tetragonal Y2Pd2Pb intermetallic (P4/mbm), (100) face, 7.7 Å film by r2SCAN → mean nearest-neighbour (NN) spacing 2.867 Å, film thickness measured between the outermost atomic centers 5.973 Å, shortest interatomic distance 2.778 Å
GeSiO4 (C2/m), (100) surface, 4.4 Å film by PBEsol → mean nearest-neighbour (NN) spacing 1.749 Å, film thickness measured between the outermost atomic centers 3.219 Å, shortest interatomic distance 1.658 Å
Bi4Sb2Te3S6, sheet by PBEsol → mean nearest-neighbour (NN) spacing 2.779 Å, thickness t measured between outermost atomic centres 7.248 Å, length of lattice vector a 4.066 Å, cell parameter along the b axis 10.82 Å, avg. distance from Te to its 3 NNs 3.015 Å, avg. distance from S to its 3 NNs 2.799 Å
MgZn5O6 (C2), (100) surface, 14.5 Å film by PBEsol → mean nearest-neighbour (NN) spacing 1.940 Å, film thickness measured between the outermost atomic centers 12.96 Å, shortest interatomic distance 1.851 Å
tetragonal NbNiAl2 intermetallic (I-4m2), (100) face, 5.7 Å film by PBE → mean nearest-neighbour (NN) spacing 2.610 Å, film thickness measured between the outermost atomic centers 3.974 Å, shortest interatomic distance 2.567 Å
O'3-NaNiO2 (C2/m), (100) surface, 7.5 Å film by r2SCAN → mean nearest-neighbour (NN) spacing 1.970 Å, film thickness measured between the outermost atomic centers 6.910 Å, shortest interatomic distance 1.842 Å
orthorhombic cobalt nickel boride CoNiB2 (Pmn2_1), (100) face, 4.5 Å film by PBEsol → mean nearest-neighbour (NN) spacing 1.915 Å, film thickness measured between the outermost atomic centers 2.882 Å, shortest interatomic distance 1.791 Å
tetragonal scandium niobate (I4_1/a), (001) face, 5.3 Å film by PBE → mean nearest-neighbour (NN) spacing 1.915 Å, film thickness measured between the outermost atomic centers 4.429 Å, shortest interatomic distance 1.861 Å